At the r²SCAN level, trigonal As6 Si18 Tl1 (P-31m) shows a heat of formation of -0.02 eV per atom. According to r²SCAN, hexagonal Al3 B3 Na1 O12 Rb5 (P-6) has a heat of formation of -2.53 eV per atom. According to HSE06, Na2PaI6 (Pnnm) has a theoretical minimum direct band gap of 3.25 eV and a bandgap calculated with spin–orbit coupling (SOC) of 3.04 eV. According to r2SCAN+rVV10, with faces that a learned potential relaxed and DFT didn't, NiAs-type magnesium telluride has an E_form of a 5 nm particle from MLFF-relaxed slabs not re-relaxed in DFT of -0.894 eV per atom. In the lab, IrSbS (P213) shows a density of 10.5 g/cm³ (tolovkite). According to r2SCAN+rVV10, tolovkite (IrSbS) has a ρ_calc of 10.37 g cm⁻³, a decomposition energy (negative if stable) of -119 meV per atom and an E_coh per atom of 5.09 eV per atom. According to r2SCAN+U, Ti3SnO8 (Cmmm) has a modulus of rigidity of 113 GPa and an E of 292 GPa. At the HSE06 level, SrZn2F6 (P-31m) shows a theoretical minimum direct band gap of 7.36 eV and a bandgap calculated with spin–orbit coupling (SOC) of 7.13 eV. At the r2SCAN+rVV10 level, tetragonal gallium(III) telluride (Ga2Te3) (I-4) shows a mean atomic volume of 31.0 Å³ per atom. According to the study of a defect (r2SCAN+rVV10, against HSE06's band edges), interstitial H in LaMgAgAs2 (P3m1) has a defect formation energy at mid-gap under the most favorable growth conditions of 1.12 eV. At the r²SCAN level, tetragonal Mo3Si4 (molybdenum silicide) (I4/mmm) shows a bulk modulus K of 227 GPa. According to r²SCAN, Li6Ba2MgO6 (R-3) has a ρ_calc of 3.84 g cm⁻³, a decomposition energy (negative if stable) of 97 meV per atom and an E_coh per atom of 4.38 eV per atom. At the r²SCAN level, triclinic Al4 Cu1 Ga3 N24 Ta1 V5 Zn10 (P1) shows a theoretical band gap of 0.98 eV. According to r²SCAN, monoclinic Ni3In4 intermetallic (C2/m) has a mean atomic volume of 17.9 Å³ per atom. According to HSE06+D3, Au4Sb4P8IF47 (P1) has a mean atomic volume of 16.8 Å³ per atom. According to r2SCAN+rVV10, monoclinic PbCdBr4 (lead cadmium bromide) (P2/c) has a heat of formation of -1.01 eV per atom. At the r²SCAN level, HfZrO4 (P2/c) shows a mean specific surface energy of the Wulff polyhedron of 1.45 J/m^2, a relative area of the most exposed facet family in the Wulff construction of 23 %, a flatness of the equilibrium crystal habit of 1.1, a degree of elongation of the equilibrium particle shape of 1.05, a Wulff crystal sphericity of 0.95 and an energy of formation of a 5 nm nanocrystal of -3.597 eV per atom. At the r²SCAN level, hexagonal BaBe3O4 (barium beryllium oxide) (P-62c) shows a ρ_calc of 4.39 g cm⁻³, a decomposition energy (negative if stable) of 9 meV per atom and an E_coh per atom of 6.04 eV per atom. According to r²SCAN, monoclinic Mo1 O5 Po1 (P2_1/c) has a decomposition energy (negative if stable) of 6 meV per atom. According to r²SCAN, monoclinic Ba5PtAuAl18 intermetallic (Cm) has a mean atomic volume of 23.2 Å³ per atom. According to r²SCAN, the (010) facet of monoclinic MnFeCo intermetallic (P2_1/m) has a γ_surf of 2.27 J/m^2. According to r2SCAN+rVV10, In2ONF (Ibca) has a magnetic moment per atom of 0.00 μ_B/atom. At the r²SCAN level, monoclinic Al13O20 (aluminum oxide) (C2/m) (remark: the magnetic order is undecided) shows a magnetic moment per atom of 0.03 μ_B/atom. According to r²SCAN, the (001) surface of Ti3Tc2Cd (P4/mmm) has a γ_surf of 1.29 J/m^2. According to r2SCAN+rVV10, triclinic Al2 Cs1 Ga3 Se9 Te3 Zn4 (P1) has a magnetic moment per atom of 0.00 μ_B/atom.